Relaxed structures from a DFT study of Mg substituting for Al at the Σ3 (112)[1-10] symmetric tilt grain boundary in CsCl-type RhAl

They can include metastable forms and reference structures, such as a clean host or a free molecule. Learned potentials proposed many of the starting structures, and made any amorphous part.

A slab (Al95MgRh96), relaxed in r2SCAN with the first 24 atoms held:
192
Lattice="8.4246 5.159 0 -8.4246 5.159 0 0 0 41.01" pbc="T T F"
Rh -4.213 4.344 18.525
Rh 0 4.344 18.525
Rh 4.213 4.344 18.525
Rh 0 9.503 18.525
Al 0 1.785 18.557
Al -4.212 6.944 18.557
Al 0 6.944 18.557
Al 4.212 6.944 18.557
Rh -2.107 2.648 19.896
Rh 2.106 2.648 19.896
Al -6.319 5.22 19.896
Al -2.106 5.22 19.896
Al 2.106 5.22 19.896
Al 6.318 5.22 19.896
Rh -2.106 7.807 19.896
Rh 2.106 7.807 19.896
Al 0 1.784 21.236
Al -4.212 6.943 21.236
Al 0 6.943 21.236
Al 4.212 6.943 21.236
Rh -4.213 4.344 21.27
Rh 0 4.344 21.27
Rh 4.213 4.344 21.27
Rh 0 9.503 21.27
Al -4.217 3.422 6.514
Al -0.005 3.422 6.514
Al 4.207 3.422 6.514
Al -0.005 8.581 6.514
Rh -0.005 0.832 6.588
Rh -4.218 5.991 6.588
Rh -0.005 5.991 6.588
Rh 4.207 5.991 6.588
Al -2.112 1.674 7.527
Al 2.1 1.674 7.527
Al -2.112 6.833 7.527
Al 2.1 6.833 7.527
Rh -6.324 4.23 7.652
Rh -2.111 4.23 7.652
Rh 2.101 4.23 7.652
Rh 6.313 4.23 7.652
Rh -0.007 2.568 8.916
Al -4.219 5.153 8.859
Al -0.007 5.153 8.859
Al 4.205 5.153 8.859
Rh -4.219 7.727 8.916
Rh -0.007 7.727 8.916
Rh 4.205 7.727 8.916
Al -0.007 10.312 8.859
Al -2.113 3.44 10.039
Al 2.099 3.439 10.039
Al -2.113 8.598 10.039
Al 2.099 8.598 10.039
Rh -6.325 6.023 10.102
Rh -2.113 6.023 10.102
Rh 2.099 6.023 10.102
Rh 6.312 6.023 10.102
Al -0.006 1.722 11.295
Rh -4.219 4.301 11.305
Rh -0.006 4.301 11.305
Rh 4.206 4.301 11.305
Al -4.218 6.88 11.295
Al -0.006 6.88 11.295
Al 4.206 6.88 11.295
Rh -0.006 9.46 11.305
Rh -2.112 2.6 12.523
Rh 2.1 2.599 12.523
Al -6.324 5.171 12.502
Al -2.111 5.171 12.502
Al 2.101 5.171 12.502
Al 6.313 5.171 12.502
Rh -2.112 7.758 12.523
Rh 2.1 7.758 12.523
Rh -0.004 0.874 13.722
Al -4.217 3.461 13.721
Al -0.004 3.461 13.721
Al 4.208 3.461 13.721
Rh -4.217 6.033 13.722
Rh -0.004 6.033 13.722
Rh 4.208 6.033 13.722
Al -0.004 8.62 13.721
Al -2.109 1.743 14.948
Al 2.103 1.743 14.948
Rh -6.322 4.329 14.946
Rh -2.109 4.329 14.946
Rh 2.103 4.329 14.946
Rh 6.315 4.329 14.946
Al -2.109 6.902 14.948
Al 2.103 6.902 14.948
Rh -4.215 2.606 16.123
Rh -0.002 2.606 16.123
Rh 4.21 2.606 16.123
Rh -0.002 7.765 16.123
Al -0.002 0.033 16.169
Al -4.215 5.192 16.169
Al -0.002 5.192 16.169
Al 4.21 5.192 16.169
Al -2.107 3.476 17.414
Al 2.105 3.476 17.414
Rh -6.32 6.069 17.387
Rh -2.107 6.069 17.387
Rh 2.105 6.069 17.387
Rh 6.317 6.069 17.387
Al -2.107 8.635 17.414
Al 2.105 8.635 17.414
Al -2.107 3.476 22.377
Al 2.106 3.475 22.377
Rh -6.319 6.069 22.406
Rh -2.107 6.069 22.406
Rh 2.105 6.069 22.406
Rh 6.317 6.069 22.406
Al -2.107 8.634 22.377
Al 2.105 8.635 22.377
Al -0.002 0.033 23.624
Al -4.215 5.193 23.625
Al -0.002 5.192 23.624
Al 4.21 5.192 23.624
Rh -4.214 2.608 23.671
Rh -0.002 2.608 23.671
Rh 4.21 2.607 23.672
Rh -0.002 7.766 23.671
Al -2.109 1.742 24.84
Al 2.103 1.742 24.841
Al -2.11 6.9 24.841
Al 2.103 6.901 24.84
Rh -6.321 4.326 24.85
Rh -2.109 4.326 24.85
Rh 2.103 4.325 24.85
Rh 6.315 4.325 24.85
Rh -0.004 0.878 26.069
Al -4.216 3.464 26.074
Al -0.004 3.463 26.073
Al 4.208 3.463 26.076
Rh -4.216 6.037 26.072
Rh -0.004 6.037 26.069
Rh 4.208 6.038 26.069
Al -0.004 8.622 26.073
Rh -2.111 2.594 27.277
Rh 2.101 2.593 27.28
Al -6.324 5.174 27.283
Al -2.111 5.174 27.283
Al 2.102 5.173 27.281
Al 6.312 5.173 27.281
Rh -2.111 7.753 27.28
Rh 2.101 7.753 27.277
Al -0.007 1.727 28.505
Rh -4.219 4.315 28.489
Rh -0.005 4.315 28.485
Rh 4.206 4.318 28.488
Al -4.218 6.889 28.513
Al -0.005 6.886 28.505
Al 4.206 6.887 28.509
Rh -0.008 9.474 28.485
Al -2.112 3.438 29.71
Al 2.102 3.437 29.717
Rh -6.328 6.018 29.701
Rh -2.11 6.018 29.701
Rh 2.103 6.018 29.697
Rh 6.309 6.018 29.696
Al -2.115 8.596 29.717
Al 2.099 8.597 29.71
Rh -0.009 2.576 30.898
Rh -4.22 7.73 30.894
Rh -0.005 7.735 30.898
Rh 4.205 7.742 30.903
Al 4.205 5.149 30.993
Al -4.22 5.162 30.968
Al -0.006 5.158 30.962
Al 8.416 5.158 30.962
Al -2.117 1.713 32.145
Rh -6.326 4.29 32.084
Rh -2.114 4.29 32.084
Rh 2.082 4.291 32.089
Rh 6.328 4.291 32.089
Al 2.103 6.872 32.145
Al 2.115 1.725 32.172
Al -2.129 6.884 32.172
Rh -0.013 0.796 33.343
Rh 0.002 5.955 33.343
Al -0.03 3.412 33.431
Rh -4.218 5.907 33.37
Rh 4.207 6.007 33.362
Al 0.017 8.571 33.431
Al -4.218 3.392 33.481
Mg 4.206 3.391 33.585
Rh -2.097 2.566 34.422
Rh 2.086 7.724 34.421
Rh 1.97 2.528 34.459
Al -6.343 5.139 34.498
Al -2.093 5.139 34.498
Al 2.082 5.151 34.487
Al 6.331 5.151 34.486
Rh -1.982 7.687 34.46

A slab (Al95MgRh96), relaxed in r2SCAN with the first 24 atoms held:
192
Lattice="8.4246 5.159 0 -8.4246 5.159 0 0 0 41.01" pbc="T T F"
Rh -4.213 4.344 18.525
Rh 0 4.344 18.525
Rh 4.213 4.344 18.525
Rh 0 9.503 18.525
Al 0 1.785 18.557
Al -4.212 6.944 18.557
Al 0 6.944 18.557
Al 4.212 6.944 18.557
Rh -2.107 2.648 19.896
Rh 2.106 2.648 19.896
Al -6.319 5.22 19.896
Al -2.106 5.22 19.896
Al 2.106 5.22 19.896
Al 6.318 5.22 19.896
Rh -2.106 7.807 19.896
Rh 2.106 7.807 19.896
Al 0 1.784 21.236
Al -4.212 6.943 21.236
Al 0 6.943 21.236
Al 4.212 6.943 21.236
Rh -4.213 4.344 21.27
Rh 0 4.344 21.27
Rh 4.213 4.344 21.27
Rh 0 9.503 21.27
Al -4.22 3.427 6.515
Al -0.007 3.427 6.515
Al 4.205 3.427 6.515
Al -0.007 8.586 6.515
Rh -0.008 0.837 6.589
Rh -4.22 5.997 6.589
Rh -0.008 5.996 6.589
Rh 4.205 5.997 6.589
Al -2.114 1.679 7.528
Al 2.098 1.679 7.528
Al -2.114 6.838 7.528
Al 2.098 6.838 7.528
Rh -6.326 4.235 7.653
Rh -2.114 4.235 7.653
Rh 2.099 4.235 7.653
Rh 6.311 4.235 7.653
Rh -0.009 2.572 8.917
Al -4.221 5.158 8.86
Al -0.009 5.158 8.86
Al 4.203 5.158 8.86
Al 8.416 5.158 8.86
Rh -4.221 7.731 8.917
Rh -0.009 7.731 8.917
Rh 4.203 7.731 8.917
Al -2.115 3.444 10.04
Al 2.097 3.444 10.04
Al -2.115 8.603 10.04
Al 2.097 8.603 10.04
Rh -6.327 6.027 10.103
Rh -2.115 6.027 10.103
Rh 2.098 6.027 10.103
Rh 6.31 6.027 10.103
Al -0.008 1.726 11.296
Rh -4.22 4.305 11.306
Rh -0.008 4.305 11.306
Rh 4.204 4.305 11.306
Al -4.22 6.885 11.296
Al -0.008 6.885 11.296
Al 4.205 6.885 11.296
Rh -0.008 9.464 11.306
Rh -2.113 2.603 12.523
Rh 2.099 2.603 12.523
Al -6.325 5.175 12.502
Al -2.113 5.175 12.502
Al 2.099 5.175 12.502
Al 6.312 5.175 12.502
Rh -2.113 7.762 12.523
Rh 2.099 7.762 12.523
Rh -0.006 0.877 13.722
Al -4.218 3.464 13.722
Al -0.006 3.464 13.722
Al 4.207 3.464 13.722
Rh -4.218 6.036 13.722
Rh -0.006 6.036 13.722
Rh 4.207 6.036 13.722
Al -0.006 8.623 13.722
Al -2.11 1.745 14.948
Al 2.102 1.745 14.948
Rh -6.323 4.331 14.946
Rh -2.11 4.331 14.946
Rh 2.102 4.331 14.946
Rh 6.314 4.331 14.946
Al -2.11 6.904 14.948
Al 2.102 6.904 14.948
Rh -4.215 2.608 16.124
Rh -0.003 2.608 16.124
Rh 4.209 2.608 16.124
Rh -0.003 7.767 16.124
Al -0.003 0.035 16.17
Al -4.215 5.194 16.169
Al -0.003 5.194 16.169
Al 4.209 5.194 16.169
Al -2.107 3.477 17.414
Al 2.105 3.477 17.414
Rh -6.32 6.07 17.388
Rh -2.108 6.07 17.388
Rh 2.105 6.07 17.388
Rh 6.317 6.07 17.388
Al -2.107 8.636 17.414
Al 2.105 8.636 17.414
Al -2.107 3.478 22.377
Al 2.106 3.478 22.377
Rh -6.319 6.071 22.406
Rh -2.107 6.071 22.406
Rh 2.105 6.071 22.406
Rh 6.317 6.071 22.406
Al -2.107 8.637 22.377
Al 2.105 8.637 22.377
Al -0.002 0.038 23.624
Al -4.214 5.196 23.624
Al -0.002 5.196 23.624
Al 4.21 5.197 23.624
Rh -4.214 2.612 23.671
Rh -0.002 2.612 23.67
Rh 4.211 2.612 23.67
Rh -0.002 7.771 23.67
Al -2.109 1.748 24.84
Al 2.104 1.747 24.841
Rh -6.321 4.332 24.85
Rh 2.104 4.331 24.85
Rh 6.316 4.333 24.848
Al -2.109 6.907 24.841
Al 2.103 6.906 24.841
Rh -2.109 4.331 24.85
Rh -0.004 0.887 26.067
Al -4.216 3.47 26.075
Al -0.003 3.47 26.075
Al 4.21 3.471 26.074
Rh -4.216 6.044 26.069
Rh -0.003 6.044 26.069
Rh 4.209 6.046 26.067
Al -0.004 8.63 26.074
Rh -2.111 2.602 27.278
Rh 2.103 2.601 27.277
Al -6.324 5.182 27.282
Al -2.111 5.181 27.279
Al 2.103 5.181 27.282
Al 6.314 5.182 27.283
Rh -2.11 7.765 27.274
Rh 2.1 7.76 27.277
Al -0.004 1.738 28.509
Rh -4.223 4.321 28.487
Rh -0.001 4.321 28.486
Rh 4.209 4.328 28.483
Al -4.217 6.897 28.509
Al -0.005 6.896 28.509
Al 4.207 6.897 28.509
Rh -0.008 9.488 28.483
Al -2.112 3.45 29.715
Al 2.097 3.453 29.713
Rh -6.326 6.027 29.699
Rh -2.112 6.015 29.664
Rh 2.103 6.027 29.699
Rh 6.313 6.032 29.699
Al -2.112 8.602 29.727
Al 2.105 8.612 29.713
Rh -4.222 2.591 30.907
Rh -0.002 2.591 30.907
Rh 4.171 2.609 30.888
Rh 0.03 7.768 30.888
Al -0.004 0.014 30.973
Al -4.21 5.18 30.983
Al -0.015 5.179 30.984
Al 4.205 5.173 30.973
Rh -6.321 4.305 32.096
Rh -2.112 4.261 32.1
Rh 2.097 4.305 32.096
Rh 6.313 4.339 32.104
Al -2.112 1.725 32.159
Al 2.103 1.728 32.155
Mg -2.112 6.887 32.151
Al 2.098 6.887 32.155
Rh 0.002 0.81 33.366
Rh -4.241 5.951 33.398
Rh 0.021 5.951 33.399
Rh 4.203 5.969 33.366
Al -4.216 3.405 33.477
Al -0.006 3.405 33.477
Al 4.222 3.4 33.47
Al -0.019 8.559 33.47
Rh -2.11 2.568 34.437
Rh 2.104 2.578 34.427
Rh 2.1 7.737 34.427
Al -6.331 5.154 34.504
Al -2.111 5.175 34.491
Al 2.112 5.155 34.504
Al 6.314 5.169 34.516
Rh -2.11 7.784 34.5
